Simulation summary

LAK on r2SCAN geometries run on GaAlAs₂:Cd (P-4m2, [Cd] = 6.8×10²⁰ cm⁻³, 6.25% of Al sites), ordered alloy, periodic dopants in charge state q = 0, undoped lattice parameters from r2SCAN, w/o SOC (remark: not checked against measurements) finished: Fermi energy measured down from the top of the valence band in the dopant-free host with as many holes and a uniform neutralizing background = 0.185 eV
r²SCAN run on amorphous InGaZnO₄ (a-InGaZnO₄), Zn atom (bonded to 5 O; 3.26 Å from the defect) at an O vacancy with one H 2.3 Å away (charge +1; as H on metal; the missing O was bonded to 1 In, 1 Ga and 2 Zn; the metals nearest to the vacant site are Ga at 2.0 Å, Zn at 2.2 Å, Zn at 2.4 Å, In at 3.0 Å and Ga at 3.1 Å) (remark: not checked against measurements; a learned potential made the glass; without the cell's charged background, about 0.2 eV higher per unit of positive charge; with the core hole its sign may differ) finished: initial-state chemical shift of the Zn 1s binding energy from its mean in the defect-free film = -0.69 eV, initial-state ΔBE(Zn 1s) vs. the same atom without the defect = -0.24 eV
ωB97M-V//ωB97X-D3(BJ) run on gaseous MoCl3(NCMe)⁻, rearranged, anion of: (acetonitrile)trichloromolybdenum finished: spin multiplicity of the lowest electronic state = 3
rev-vdW-DF2 run on bare Al(111), ordered monolayer of the carboxylic acid C13H23F3O2 (R-COOH → RCOO* + ½ H2, R = 12,12,12-trifluorododecyl), 3.63 molecules per nm², 1 per cell (remark: not checked against measurements; a thicker slab binds a little more weakly) finished: energy of reaction per attached molecule starting from the unfunctionalised substrate and the gas (negative if downhill) = -2.76 eV, reaction energy per unit area relative to the uncoated surface and gas-phase molecules (negative = favorable) = -10.0 eV/nm²
GGA-PBEsol run on a single Ag adatom at a B step (with a triangular microfacet) of Re(0001) (remark: the same calculation in r2SCAN+rVV10 missed its lab check on barriers) finished: upper-terrace surface diffusion activation energy, hop mechanism = 0.102 eV, activation energy for adatom hopping along the foot of the step = 0.409 eV, interlayer hopping barrier Ea, upper step edge → lower terrace = 0.322 eV, Ehrlich-Schwoebel (ES) barrier, hopping mechanism, as descent saddle minus terrace saddle = 0.268 eV
r²SCAN run on Zn on W's site in amorphous WSi2, mean over sites (remark: a learned potential made the glass) finished: electrons lost by Zn according to Bader charge analysis = 0.19 e, Bader atomic volume of Zn = 12.4 Å³, Zn magmom = 0 μ_B, distance from Zn to its nearest neighbor = 2.46 Å
PBEsol on r2SCAN geometries run on ZrN in Fm-3m, interstitial V (remark: not checked against measurements) finished: solution energy of V relative to bulk V = 7.69 eV
GGA-PBEsol run on Hf₀.₅Zr₀.₅O₂ in the antipolar Pbca structure, dual-substituted on the cation sublattice with 9.38% Sc and 9.38% V, no applied stress, one SQS realization with cell contents Hf₁₃Zr₁₃Sc₃V₃O₆₄ (remark: not checked against measurements) finished: shortest cell edge in the pseudocubic setting = 4.963 Å, pseudocubic lattice parameter bpc, with apc ≤ bpc ≤ cpc = 5.031 Å, longest cell edge in the pseudocubic setting = 5.197 Å
r2SCAN+rVV10 run on (011̄2) GaF₃ at the fivefold site, reaction Ga* + en(g) → Ga(en)* (en = ethylenediamine) at a top Ga atom (originally bonded to 5 F), periodic surface cell, 2.01 nm² in area (remark: not checked against measurements) finished: energy of reaction for ligand uptake = -3.52 eV
detailed balance with unit sticking on r2SCAN+rVV10//rev-vdW-DF2 run on Mo(PF₃)₆ adsorbate on the Si termination of hexagonal MoSi₂(101̄1) (remark: the same calculation in rev-vdW-DF2 missed its lab check on binding energies) finished: common logarithm of the desorption rate coefficient k_des in s⁻¹ at 200 °C = 11.9, common logarithm of the desorption rate coefficient k_des in s⁻¹ at 300 °C = 12.8, common logarithm of the desorption rate coefficient k_des in s⁻¹ at 400 °C = 13.5
rev-vdW-DF2 on r2SCAN+rVV10 geometries run on non-crystalline Hf₂Si₂O₅N₂, reaction Hf-O + HCl → Hf-Cl + H-O of one molecule with one Hf-O bond, at one 2.24 Å bond chosen for its low-energy transition state, attacked Hf coordinated by 3 O and 2 N, leaving O by 1 Si and 2 Hf at 110° and 112° to that bond (remark: the same calculation in r2SCAN+rVV10 missed its lab check on reaction energies; a learned potential made the glass; other bonds change too; the search is unsure in glasses with a metal; the molecule falls apart with no barrier; the attacked bond doesn't fully break; includes a lasting rearrangement of the glass) finished: reaction energy relative to the gas-phase molecule and the pristine glass (negative = exothermic) = -0.46 eV
DD-PBE0 on HSE06 geometries run on beta-Ga₂O₃ in #12, Oᵢ-Ge_Ga complex, charge 0, spin 1/2, on the Ga site with 4 O at a mean 1.84 Å, about C1 symmetry, nucleus: Ga with 6 O at 1.93 to 2.07 Å, 2.89 Å from the atom with the most spin (remark: this charge is never the stable one; the isotropic part lacks core polarization) finished: isotropic hyperfine parameter a(⁶⁹Ga) = -23.8 MHz, dipolar hyperfine coupling T(⁶⁹Ga) (A∥ = A_iso + 2T) = -0.54 MHz